First-principles data

With ωB97M-V with measured sublimation enthalpies, we obtain for the reaction Ru(MeCp)2(g) + 31/2 O2(g) → Ru(s) + 12 CO2(g) + 7 H2O(g) (remark: this method missed its lab check) a 298 K reaction enthalpy of -66.78 eV.

Calculations on gaseous Ti(CH2SiMe3)Cl3 (name: trichloro(trimethylsilylmethyl)titanium) with PBE0-D3(BJ)//ωB97X-D3(BJ) (remark: not checked against measurements) yield an ionisation energy (vertical) of 9.67 eV, a VEA of 1.72 eV, an adiabatic electron affinity (AEA) of 2.29 eV and a vertical detachment energy of the anion of 2.74 eV.

Calculations on gaseous cyclo[C(CH3)(SiH3)CHCHCHCH] with PBE0-D3(BJ) yield a shortest C–H bond of 1.080 Å, a longest C-H bond length of 1.09 Å, a shortest C-C distance of 1.350 Å, a maximum C-C bond length of 1.52 Å, a Si-C interatomic distance of 1.92 Å and a shortest Si–H bond of 1.480 Å.

Calculations on the H–Mn pair (neutral atoms, isolated) (lowest electronic state found) with scalar-relativistic r²SCAN yield a splitting between the two lowest-energy electron configurations found (R = 0.05 Å) of 0.05 eV, a splitting between the two lowest-energy electron configurations found (R = 0.07 Å) of 0.11 eV, a splitting between the two lowest-energy electron configurations found (R = 0.1 Å) of 0.21 eV, a splitting between the two lowest-energy electron configurations found (R = 0.125 Å) of 0.21 eV, a splitting between the two lowest-energy electron configurations found (R = 0.15 Å) of 0.17 eV and a splitting between the two lowest-energy electron configurations found (R = 0.2 Å) of 0.13 eV.

Calculations on sphalerite-type Ga₀.₇₅Sc₀.₂₅N with B occupying 16.7% of the cation sublattice (stress-free, one quasi-random Ga28Sc12B8N48 cell) with HSE06 on r²SCAN+rVV10 geometries (remark: not checked against measurements) yield an energy relative to the wurtzite-type (B4) structure of 31.2 meV per formula unit.

With LC-ωPBE-D3(BJ)/SMD//B3LYP-D4, we obtain for the aqueous oxidation of the Si-H bond of Si(OSiH3)3-H (a cluster model of silicon's native oxide) by HOCl (3 further explicit waters, etchant at 1 mol/L, multistep oxidation) (remark: this method missed its lab check) an activation free energy at 25 °C (largest rise from the reactants or any earlier minimum) of 139.7 kJ mol⁻¹ and a common logarithm of the transition-state theory (TST) rate per bond per second in 1 molar etchant at 25 °C of -11.7.

Calculations on bis(ethylbenzene)molybdenum adsorbed on a full inhibitor layer of acetylacetone (enol) (bound by Hacac + NH2* → C5H7O2* + NH3; 3.4 per nm²), less one molecule per cell, on amorphous Si3N4 with 4.3 NH2 and 4.3 NH per nm² (1.16 nm² cell) with optB88-vdW//r²SCAN+rVV10 (remark: not checked against measurements; crowded by its periodic images; one patch of a glass that a learned potential made; the slab has a lower form) yield an energy change on adsorption of the intact molecule (negative if bound) of -1.28 eV.

With PBEsol, we obtain for C interstitial at the coincidence-site-lattice interface between NiAl(110) and Si-terminated 3C-SiC(111) (one solute atom per 1.16 nm², matched at 10:14 surface cells, rotated by 10.9°, SiC strained by 1.4% and -0.6%) (remark: not checked against measurements; an idealized interface, with no sites tried inside the SiC) a segregation energy of the most favorable segregation site, with respect to an interstitial site in bulk NiAl (negative for binding) of -2.04 eV.

Calculations on the gas-phase reaction MoCl2(NH2)3 → MoCl2(NH2)2 + NH2 with a collision-limit estimate on ωB97M-V//PBE0-D3(BJ) (remark: not checked against measurements) yield an upper-limit estimate of log10(k∞ / s⁻¹) at T = 200 °C of -8.8, an upper-limit estimate of log10(k∞ / s⁻¹) at T = 300 °C of -3.9 and an upper-limit estimate of log10(k∞ / s⁻¹) at T = 400 °C of -0.4.

With scalar-relativistic Hartree-Fock, we obtain for an isolated pair of neutral Sc and W atoms (lowest electronic state found, spin-unrestricted) (remark: unlike r2SCAN's) a N↑ − N↓ at 1.4 Å separation of 3, a N↑ − N↓ at 1.5 Å separation of 3 and a N↑ − N↓ at 1.6 Å separation of 3.

With optB88-vdW//rev-vdW-DF2, we obtain for Al(dmap)Cl2 adsorbed on Al-terminated θ-CuAl2(001) (dmap: 1-dimethylamino-2-propoxide) (remark: the same calculation in rev-vdW-DF2 missed its lab check on binding energies) a G_ads (harmonic), 10 Pa, 200 °C of -0.56 eV, a G_ads (harmonic), 10 Pa, 300 °C of -0.28 eV and a G_ads (harmonic), 10 Pa, 400 °C of 0.00 eV.

Calculations on the removal of one surface atom as Al(g) on aluminum (100) surface, bare before adsorption, with 9.4 × 10¹⁴ O atoms/cm² adsorbed (1.27 nm² cell) with RPBE//r²SCAN+rVV10 (remark: not checked against measurements; a rebuilt layer, which a real surface needn't reach; an upper bound) yield a lowest removal energy found among the sites, with any ligands supplied by the surface of 4.15 eV.

With HSE06, we obtain for interstitial O near the a-SiO₂/a-InGaZnO₄ interface (3.2 Å into the amorphous InGaZnO4 from interface 2, bonded to 2 In + 1 O at charge +1, bonded to 3 In + 1 Zn at charge -2) (remark: one site in one model; the glass itself may hold the carrier; includes a wider rearrangement of the stack; this method missed its lab check; includes rebonding) a mass-weighted structural difference between the equilibrium geometries in charge states 0 and -2 of 25.6 amu^½ Å.

With r²SCAN + T-matrix, we obtain for substitutional Ca on the Ge site (Ca_Ge) in zinc-blende GeSi (ordered model, charge -2, Ca relaxed off the site) (remark: not checked against measurements; the real, disordered material conducts heat much less well; rough, as an atom is too loosely held to be harmonic) a frequency of resonant phonon scattering of 1.7 THz.

With optB88-vdW//rev-vdW-DF2, we obtain for the reaction Ta(NH3)Cp(CO)2* → TaCp(CO)2* + NH3* on N-terminated ε-TaN(10-11) (remark: this method puts whole depositions too far uphill; a bond is so stretched that an adsorbate may be little more than its pieces; a pose with a barely broken bond is lower) a ΔE_rxn (species adsorbed separately) of -0.89 eV.

With CCSD(T)//ωB97X-D3(BJ), we obtain for the gas-phase dissociative electron attachment e⁻ + SiH3(nPr) → SiH2(nPr) + H⁻ (remark: not checked against measurements) a 0 K thermochemical limit for the reaction of 3.21 eV.

Calculations on a C atom (bonded to 3 H and N) of intact adsorbed MeNH2 on clean Rh(111) (coverage 1.01 per nm²) with r²SCAN ΔSCF on r²SCAN+rVV10 geometries (remark: its lab check passed, but had no case like this) yield a C 1s BE (vs. EF, one-point calibration to experiment) of 285.73 eV.

With optB88-vdW//rev-vdW-DF2, we obtain for CH₃N(C)CHCN(CH₂)CH₃ on the (0001) surface of cobalt (remark: the same calculation in rev-vdW-DF2 missed its lab check) an E_f [CH₄(g)/NH₃(g)/H₂(g) reference] of 6.69 eV.

With r²SCAN+rVV10, we obtain for a free-standing (111) film of 2 cation layers cut from polar orthorhombic (Pca21) Hf0.5Zr0.5O2 (polar axis c, Hf and Zr in alternate planes, with 4 × (O replaced by 2 F) on each face per 45 Å² cell) (remark: not checked against measurements; it may have no barrier to the lower form; only metastable) an average Bader charge on the cations of cation plane 1, counting from the surface with positive polarization charge of 2.73 e and an average Bader charge on the cations of cation plane 2, counting from the surface with positive polarization charge of 2.75 e.

With LDA on PBEsol geometries, we obtain for amorphous YAl (melt-quenched) (remark: even the perfect host changes shape in PBEsol, so it may not keep this structure; a learned potential made the glass) a Fermi-level density of states of 0.88 states/(eV atom) and an energy above the Cmcm crystal of 0.106 eV/atom.

With B3LYP-D4/C-PCM, we obtain for the 2nd intermediate of Ga-O scission in Ga₂O₃ wet etching (etchant H₃PO₄, water solvent, cluster model GaF₂(H₂O)-OGa(OH)₂(H₂O)) (3 further explicit waters, etchant at 1 mol/L, a path on which the metal first binds the new group; at this point: with the bond whole and a new group other than water on the metal) a Ga–O_LG distance (LG: leaving group) of 2.000 Å.

Calculations on rearranged fluorinated monoclinic HfO₂(1̄11) with surface F, after 2-for-1 replacement of oxygen by fluorine (4.6 O replaced per nm²) (1.31 nm² cell) with r²SCAN+rVV10 (remark: a rebuilt layer, which a real surface needn't reach; from a provisional projection) yield a mean ICOHP of the intact back bonds to F before the modification (lifted surface Hf bonded to 3 F of the added atoms) of -3.84 eV and a mean ICOHP of the intact back bonds to F after the modification (lifted surface Hf bonded to 3 F of the added atoms) of -4.18 eV.

With PBE0-D3(BJ)//ωB97X-D3(BJ), we obtain for the gas-phase ion-pair formation e⁻ + InMe(AsH3) → InMe⁻ + AsH3⁺ + e⁻ (remark: not checked against measurements) a 0 K thermochemical limit for the reaction of 9.62 eV.

Calculations on a Ga atom (bonded to 4 O; 3.93 Å from the defect) at an O vacancy holding one H (charge -1; as H on metal; the missing O was bonded to 2 In and 2 Zn; nearest metals Zn at 2.0 Å, In at 2.1 Å, In at 2.3 Å, Zn at 2.4 Å and Ga at 2.7 Å) in amorphous In-Ga-Zn oxide (In:Ga:Zn = 2:1:2) with HSE06 on r²SCAN geometries (remark: such values missed their lab check; a learned potential made the glass; it may ionize in a larger cell; metals trap two of the electrons, and in HSE06 such forms are almost never as stable as charge +1; the sign means little, as η is near 1) yield a ⁷¹Ga quadrupole coupling C_Q (eQV_zz/h) of 9.8 MHz.